Within PBEsol, TiRbCsF₆ (space group P3m1) is found to have a lattice constant a of 6.041 Å, a lattice constant c of 4.914 Å, a density of 4.066 g/cm³ and a mean distance to the nearest neighbour of 2.138 Å. FeAuMnO₄ (space group Pnma) was studied in PBE+U, where its formation energy equals -1.14 eV per atom. Ti₂CN (space group P3̄m1) (+1.5% uniaxial strain along [0001]) was studied in PBE, where its lattice constant a equals 2.982 Å, its lattice constant c equals 5.217 Å, its density equals 5.030 g/cm³, its mean distance to the nearest neighbour equals 2.154 Å, its shortest distance from N to its first shell of neighbours equals 2.172 Å and its longest distance from N to its first shell of neighbours equals 2.172 Å. Within AM05, MoTiN₂ (space group P3̄m1) (at 7.5 GPa) is found to have a density of states within about 0.2 eV of the Fermi level of 0.247 states/eV per atom. Within PBE, B1 neodymium monosulfide (+1.2% uniaxial strain along [001]) is found to have a density of states within about 0.2 eV of the Fermi level of 1.849 states/eV per atom, a mean Fermi velocity of 1.284 10⁵ m/s, a spin polarisation near the Fermi level of 84.73 %, a largest spin moment on one atom of 3.370 μB, an energy relative to the unstrained cell of 1.844 meV/atom and a uniaxial stress, positive in tension of 1.831 GPa. Within WC, MgZnTi2O6 (space group R3) (+0.5% biaxial strain in the (0001) plane) is found to have a calculated smallest direct gap of 3.284 eV. ordered GaP₀.₁₂₅As₀.₈₇₅ (space group Cm) (+1.8% shear strain between [001] and [010]) was studied in PBE+D3(BJ), where its calculated band gap equals 0.22 eV. WNb₃C₂ (space group Cm) was studied in PET-OMat-S (machine-learned potential) (remark: without LO-TO splitting), where its highest zone-center phonon frequency equals 657 cm⁻¹. MgB2SnO6 (space group R-3) was studied in PBEsol, where its calculated smallest direct gap equals 3.594 eV. Within PBEsol, InAlN2 (space group P3m1) (at 15 GPa) (remark: without LO-TO splitting) is found to have a highest zone-center phonon frequency of 790 cm⁻¹. A two-dimensional structure of titanium(IV) telluride (+1.2% biaxial strain in its plane) was studied in LDA, where its work function equals 5.07 eV. TiGe₂O₆ (space group C2) was studied in PBEsol (remark: doubtful), where its hole mass (harmonic mean over directions) equals 3.943 m_e.